{"compound": "thermal ALD of Ir on Ir(111) using Ir(CH2CHCH2)3 and HCHO", "system": "doses: 10 Pa for 2 s then 100 Pa for 10 s, with 5 s purges", "method": "a mean-field microkinetic model on optB88-vdW//rev-vdW-DF2 (worse than guessing on published processes)", "remark": "this model missed its lab check; the precursor already loosens a ligand as it lands; the model has no sink for the precursor's carbon, so any that stays limits growth; no growth of Ir, with solid C favoured; that may be false, as this functional puts deposition too far uphill; not yet steady", "net Ir growth per cycle (100 °C) [atoms/nm²]": 0.019}